Calculated properties

| compound | space group | case | theory | E_ads^RPA(CO) [eV] |
|---|---|---|---|---|
| Pd8Zn3Al4Ge(100) surface | Pm-3m, #221 | sites: 1 | RPA, on RPBE's structures | -0.78 |
| Ti6ON(0001) surface | P-31c, #163 | - | RPA, on RPBE's structures | -2.84 |
| orthorhombic PtGe(011) surface | - | sites: 2 | RPA, on RPBE's structures | -0.35 |
| NbZnGa2(101) surface | I4/mmm, #139 | sites: 2 | RPA, on RPBE's structures | -1.35 |
| ordered Hf0.5Ti0.5NbC2(111) surface | P2/m, #10 | sites: 2 | RPA, on RPBE's structures | -0.52 |
| PdSbP(100) surface | P213, #198 | sites: 2 | RPA, on RPBE's structures | -0.03 |
| orthorhombic NiGe | Pnma | (111) surface, sites: 2 | RPA, on RPBE's structures | -1.35 |
| AgTaO3(0001) surface | R-3, #148 | sites: 1 | RPA, on RPBE's structures | -0.37 |